Computed values

According to DD-PBE0 on HSE06 geometries, the Ca<sub>Y</sub>-F<sub>O</sub> complex in cubic yttrium oxide (space group #206) (charge +1, spin 1/2, on the Y site with 6 O at a mean 2.28 Å, about C1 symmetry, nucleus: Y with 6 O at 2.16 to 2.55 Å, 2.55 Å from the atom with the most spin) (remark: the isotropic part lacks core polarization) has a ⁸⁹Y isotropic hyperfine coupling constant of 8.74 MHz and an axial component b of the ⁸⁹Y hyperfine tensor (where A∥ = a + 2b) of -2.11 MHz.